Simulation summary

AuAg2SiTe4 (I-42m) | r2SCAN+rVV10 | calculated fundamental gap including spin–orbit effects: 0.00 eV
Au3NaCs4 (Pmm2) | DFT-HSE06 | calculated fundamental gap including spin–orbit effects: 0.00 eV
WIr2Pt4 (C2/m) | DFT-r2SCAN | calculated fundamental gap including spin–orbit effects: 0.00 eV
Mn3Au5 (C2/m) | DFT-r2SCAN | calculated fundamental gap including spin–orbit effects: 0.00 eV
AuBa2As2 (C2/m) | DFT-HSE06 | calculated fundamental gap including spin–orbit effects: 0.00 eV
AlIrNb6 (Pm-3) | DFT-r2SCAN | calculated fundamental gap including spin–orbit effects: 0.00 eV
La3PbI3 (I4132) | DFT-HSE06 | calculated fundamental gap including spin–orbit effects: 0.00 eV
HfCo2Al5 (I4/mmm) | DFT-r2SCAN | calculated fundamental gap including spin–orbit effects: 0.00 eV
Pd5Pt5Al2 (C2/m) | DFT-r2SCAN | calculated fundamental gap including spin–orbit effects: 0.00 eV
Am2Ce5O13 (R3m) | DFT-r2SCAN | calculated fundamental gap including spin–orbit effects: 0.00 eV
Au6PtPd2 (C2/m) | DFT-r2SCAN | calculated fundamental gap including spin–orbit effects: 0.00 eV
IrZn2CuO6 (P21/c) | r2SCAN+U | calculated fundamental gap including spin–orbit effects: 0.07 eV
SnTaSe2 (P63/mmc) | DFT-HSE06 | calculated fundamental gap including spin–orbit effects: 0.00 eV
InGeTe3 (P21/m) | DFT-HSE06 | calculated fundamental gap including spin–orbit effects: 0.00 eV
HfAu2Zn (P63/mmc) | DFT-r2SCAN | calculated fundamental gap including spin–orbit effects: 0.00 eV
BiZnCa2N (P4/mmm) | DFT-HSE06 | calculated fundamental gap including spin–orbit effects: 0.00 eV
Pd6TaMg (P4/mmm) | DFT-r2SCAN | calculated fundamental gap including spin–orbit effects: 0.00 eV
Ru12Th11C18 (I-43m) | DFT-r2SCAN | calculated fundamental gap including spin–orbit effects: 0.00 eV
Mn2Tl3Br8 (C2/m) | r2SCAN+U+rVV10 | calculated fundamental gap including spin–orbit effects: 0.00 eV
PaUAs4 (P4mm) | DFT-r2SCAN | calculated fundamental gap including spin–orbit effects: 0.00 eV
Sr2Rh3AuSn4 (P-4m2) | DFT-r2SCAN | calculated fundamental gap including spin–orbit effects: 0.00 eV
ordered Sc2CTe0.5S0.5 (P-6m2) | DFT-HSE06 | calculated fundamental gap including spin–orbit effects: 0.00 eV
YHfN2 (R-3m) | DFT-r2SCAN | calculated fundamental gap including spin–orbit effects: 0.00 eV
Al3PtHf3Si2 (P-62m) | DFT-r2SCAN | calculated fundamental gap including spin–orbit effects: 0.00 eV